Calculated properties

Within DFT (r2SCAN), an O atom (bonded to 1 In and 3 Ga; to 1 In and 2 Ga without the defect; 3.79 Å from the defect) at an O vacancy with two H 3.9 and 4.1 Å away (charge 0; as two H on metals; the missing O was bonded to 3 Ga; the metals nearest to the vacant site are Ga at 2.1 Å, Ga at 2.1 Å, Ga at 2.8 Å, Ga at 2.9 Å and Ga at 2.9 Å) in amorphous indium gallium oxide with an atomic In:Ga ratio of 1:5 (remark: not checked against measurements; a learned potential made the glass; includes a lasting rearrangement of the glass; with the core hole its sign may differ) is found to have an initial-state O 1s core-level shift (CLS) from the mean O binding energy in the defect-free film of 0.37 eV and an O 1s binding energy shift in the initial-state approximation, relative to the same atom without the defect of 0.77 eV.
An In atom (bonded to 6 O; to 5 O without the defect; 3.44 Å from the defect) at an O vacancy holding one H (charge +1; as H on metal; the missing O was bonded to 3 Ga; nearest metals Ga at 1.9 Å, Ga at 1.9 Å, Ga at 2.6 Å, In at 3.2 Å and Ga at 3.3 Å) in amorphous In-Ga oxide (In:Ga = 1:2) was studied in LAK on r2SCAN geometries (remark: such values missed their lab check, which had only other elements; a learned potential made the glass), where its ¹¹⁵In quadrupolar coupling constant C_Q equals -148 MHz.
C at an interstitial site in monoclinic zirconium dioxide (net spin 0 μB at charge +4 and 1 μB at charge +3, in a metastable form at charge +4) was studied in HISS + one-dimensional multiphonon theory with HSE06 coupling (remark: one charge is never the lowest (negative U); the host also self-traps holes; the repulsion is overstated; depends on where the coupling is taken; such values missed their lab check badly, and real capture can be far faster), where its hole-capture cross section of the +3 charge state at 300 K, direct multiphonon process equals 7.2e-22 cm².
The reaction F* + H* → HF(g) (recombinative desorption) at facing atoms of two dimer rows (Si-F and Si-H) on otherwise passivated Si(001)-(2×1):H surface (2.36 nm² cell) was studied in HSE06-D3(BJ)//r2SCAN+rVV10 (remark: its k-points omit Γ, so the gap may be too wide), where its calculated initial band gap E_g of the thin slab with its surface states equals 2.39 eV, its energy of the slab's highest occupied state with respect to vacuum prior to reaction equals -5.73 eV, its slab ε_LUMO referenced to the vacuum level (before reaction) equals -3.33 eV, its calculated thin-slab band gap with surface states for the activated complex equals 1.21 eV, its calculated E_gap (thin slab, incl. surface states, after reaction, any gas product removed) equals 1.56 eV and its post-reaction HOMO level of the slab relative to E_vac (any gaseous by-product removed) equals -5.31 eV.
Within hybrid DFT (HSE06), Si on N's site next to Ti on Si's site in β-Si3N4 (P63/m) (charge +3, spin 1, on the N site with 3 Si at a mean 1.74 Å, about Cs symmetry, nucleus: Ti with 6 N at 2.47 to 2.61 Å and 3 Si at 2.71 to 2.80 Å, part of the defect and with the most spin) (remark: not checked against measurements) is found to have a quadrupole coupling constant eQV_zz/h for titanium-47 of 20.7 MHz and a quadrupole asymmetry parameter of 0.64.
Within hybrid DFT (HSE06), an O atom (bonded to 1 Al at 1.75 Å and 2 Zr at 2.09 to 2.13 Å; 2.3 Å from the defect's centre; 0.4 Å into the amorphous Al2O3 from the interface) at an O vacancy (charge 0; 2.0 Å into the amorphous Al2O3 from the interface) in a stack of non-crystalline ZrO₂ layer over a non-crystalline Al₂O₃ underlayer (remark: one small model of the interface) is found to have a q_O (IAO, ground state) of -0.83 e.
An O atom (bonded to 4 In; 2.98 Å from the defect) at an O vacancy (charge +2; the missing O was bonded to 3 In and 1 Zn; nearest metals In at 2.3 Å, In at 2.3 Å, In at 2.6 Å, Zn at 2.7 Å and In at 3.3 Å) in amorphous indium zinc oxide with an atomic In:Zn ratio of 2:1 was studied in DFT (r2SCAN) (remark: such values missed their lab check; a learned potential made the glass; includes a lasting rearrangement of the glass; the sign means little, as η is near 1), where its ¹⁷O quadrupolar coupling constant C_Q equals -1.23 MHz and its η (EFG) equals 0.93.
Within r2SCAN on r2SCAN+rVV10 geometries, a free-standing (100) film of 6 cation layers cut from polar orthorhombic (Pca21) Hf0.5Zr0.5O2 (polar axis c, Hf and Zr in alternate planes, 1×2 cell, bare, doped with 1 Y for Hf and 1 interstitial H per 51 Å² cell, dopants in the second cation layer at the face with the lower vacuum level before doping) (remark: not checked against measurements; includes a move of the H to the surface) is found to have a solution energy, taking up bixbyite Y₂O₃ and H₂O and giving off monoclinic HfO₂ of -0.831 eV per Y and a ΔE_vac(doped) − ΔE_vac(undoped), both taken as the originally higher-E_vac face minus the originally lower one of 1.49 eV.
Within PBEsol ΔSCF on r2SCAN+rVV10 geometries, an N atom (bonded to C and N, and to Co of the surface) of intact adsorbed 1,2,4-triazole on bare Co(0001) slab (coverage 1.19 per nm²) (remark: not checked against measurements) is found to have a core-level N 1s binding-energy shift (relative to N bonded to C and N in gaseous triazole, after adding the adsorbate-free surface's work function) of -0.53 eV.
Randomly distributed substitutional W on Ta sites in ditantalum nitride (P-3m1, No. 164) (12.1 per 100 lattice sites, or 18% of the Ta sites) was studied in r2SCAN on PBEsol geometries, where its approximate N share of the projected DOS at the Fermi level equals 6 % and its approximate W share of the projected DOS at the Fermi level equals 24 %.
A C atom occupying an O lattice site complexed with a Sn atom occupying a Hf lattice site in m-hafnia (charge +1, spin 1/2, on the O site with 3 Hf at a mean 2.08 Å, about C1 symmetry, nucleus: Sn with 5 O at 2.06 to 2.19 Å and 1 C at 2.14 Å, part of the defect, 2.14 Å from the atom with the most spin) was studied in DD-PBE0 on HSE06 geometries (remark: this charge is never the stable one), where its spin-up minus spin-down electron count in the atom's Voronoi cell equals -0.006 electrons.
The reaction Ga-O + HBr → Ga-Br + H-O of one molecule with one Ga-O bond in amorphous Ga2O3 (at one 1.96 Å bond picked for a low transition state, with the attacked Ga bonded to 5 O, and the leaving O to 3 Ga at angles of 95° and 106° to the bond) was studied in PBE0-D3(BJ) on r2SCAN+rVV10 geometries (remark: a learned potential made the glass; the molecule falls apart with no barrier), where its calculated E_g (supercell, Γ, product state) equals 4.01 eV.
Within rev-vdW-DF2, the reaction CH3CH2OH* → CH3CHOH* + H* on Mo(110) precovered with 5.3 I per nm² (1.12 nm² cell) (remark: not checked against measurements; the layer rearranges into a higher form than its reference, and a lower one may exist) is found to have a reaction energy for separately adsorbed reactants and products of 0.36 eV.
Within HSE06 + one-dimensional multiphonon theory, Sn on Ga's site next to a vacancy of Zn in InGaZnO4 (P2/m) (with its cations ordered, net spin 1 μB at charge +2 and 0 μB at charge +1) (remark: one charge is never the lowest (negative U); the carrier changes its orbital on the way; from an extrapolated curve; such values missed their lab check badly, and real capture can be far faster) is found to have a hole-capture cross section of the +1 charge state at 300 K, direct multiphonon process of 5.1e-19 cm², a hole-capture cross section of the +1 charge state at 150 K, direct multiphonon process of 4.8e-20 cm², a hole-capture cross section of the +1 charge state at 450 K, direct multiphonon process of 1.5e-18 cm², a hole capture coefficient C_p at 300 K by direct multiphonon capture, initial charge state +1 of 4.2e-12 cm³/s and an activation energy of the hole capture cross section near 300 K for charge state +1 of 0.07 eV.
an N vacancy near the interface of SiO2 on Si3N4 (model 2) (6.3 Å into the amorphous Si3N4 from interface 2, at a site bonded to 3 Si) was studied in TASK (remark: one site in one model; the same calculation in HSE06 missed its lab check), where its +2/+1 trap level above the valence band edge of amorphous Si₃N₄ equals 1.26 eV and its 0/-1 trap level above the valence band edge of amorphous Si₃N₄ equals 2.41 eV.
Within B3LYP-D4/C-PCM, the second transition state (TS2) in the mechanism by which HF cleaves the Al–N bond of AlF₂(H₂O)-NHAl(OH)₂(H₂O) (a cluster representing AlN) in water (3 further explicit waters, etchant at 1 mol/L, a path on which the metal first binds the new group; at this point: Al-N breaks and H transfer) is found to have an aluminum–nitrogen separation along the bond to the leaving group of 3.065 angstrom and an imag. freq. (abs. value) of 90 1/cm.
A loss peak (mostly the bend of OH bonded to Hf and Si) in the infrared difference spectrum (after less before, reacting groups only, field normal to the surface, 20 cm-1 line width) of the step O-HfCl3* + H2Se → O-HfCl2(SeH)* + HCl (earlier: HfCl4 binds at O-H and loses Cl as HCl) on SiO₂(101) (α-cristobalite, 4.9 single silanols/nm²) (1.6 nm² cell) was studied in r2SCAN+rVV10 (remark: such values missed their lab check in r2SCAN+rVV10; the product may have lower forms), where its band position (harmonic approximation) equals 1134 1/cm.
H₂O on Rh(211) in the presence of preadsorbed Cp (1.7 × 10¹⁴ cm⁻²) (1.78 nm² cell) was studied in rev-vdW-DF2 (remark: the search may have missed a lower arrangement of the layer), where its Bader net charge Q_ads equals 0.01 e, its ΔΦ_ads equals 0.01 eV and its largest harmonic frequency of the adsorbed species equals 3511 1/cm.
Within r2SCAN with half a core hole, an O atom (neighbours Zn at 1.96 Å (which has 5 O), In at 2.10 Å (6 O), In at 2.22 Å (6 O)) in amorphous indium gallium zinc oxide with an atomic ratio of In:Ga:Zn = 3:1:2 (defect-free, quenched sample 6, 1 eV broadening, energy scale calibrated to ZnO's measured peak) (remark: not checked against measurements; a learned potential made the glass) is found to have an O K-edge absorption cross section at the 1st of 4 peaks of 0.96 Mb, an O K-edge absorption cross section at the 2nd of 4 peaks of 0.70 Mb, an oxygen K-edge X-ray absorption cross section at peak 3 of 4 of 0.80 Mb and a cross section at the 4th of 4 maxima in the O K-edge XANES of 0.45 Mb.
Within hybrid DFT (HSE06), an Al atom occupying an Y lattice site in cubic yttria (Ia-3, No. 206) (charge +1, spin 1/2, on the Y site with 6 O at a mean 2.28 Å, about C1 symmetry, nucleus: O with 1 Al at 1.87 Å and 3 Y at 2.39 to 2.57 Å, 2.77 Å from the atom with the most spin) is found to have an integrated p spin density inside the atomic PAW sphere of 0.074 electrons.
The ligand transfer F* + Al(CH3)3 → CH3* + AlF(CH3)2, which hands CH3 to a top Hf atom (originally bonded to 6 F; already with 1 CH3 in place of as many F) on (100)-oriented HfF₄ surface (1.52 nm² cell) was studied in r2SCAN+rVV10 (remark: this method missed its lab check on barriers; a higher saddle may lie on the way; a lower path may exist; the saddle may be that of another motion), where its E_a from the adsorbed state equals 0.56 eV, its transition state energy with respect to the separated reactants equals -0.64 eV and its reverse barrier from the adsorbed products equals 0.77 eV.
the reactant complex of the gas-phase insertion Ti(CH3)2Cp2 + SiCl2 → Ti(SiCl2CH3)(CH3)Cp2 (singlet) was studied in ωB97X-D3(BJ), where its entropy difference ΔS vs. free reactants (298 K, 1 bar) equals -181.7 J/(mol K) and its net Hirshfeld charge on the first reactant moiety equals 0.45 e.
A Re atom occupying an Al lattice site in α-aluminum oxide (R-3c, No. 167) (charge -1, spin 1/2, about C1 symmetry, nucleus: Al with 6 O at 1.81 to 2.00 Å, 3.28 Å from the atom with the most spin) was studied in PBEsol on HSE06 geometries (remark: the isotropic part lacks core polarization), where its ²⁷Al Fermi contact coupling A_iso equals 12.9 MHz and its axial part b of the aluminum-27 hyperfine interaction (A∥ = A_iso + 2b) equals 0.86 MHz.
A vacancy of Zn next to interstitial H in zinc-blende ZnS (F-43m) (charge -1, atom: Zn with 4 S at 2.27 to 2.38 Å, 3.7 Å from the defect) was studied in DFT (r2SCAN) (remark: leaves out electrons in basins with no nucleus), where its net Bader charge on Zn in the ground state equals 0.93 e and its Bader charge difference Δq of Zn (defective minus pristine crystal) equals -0.01 e.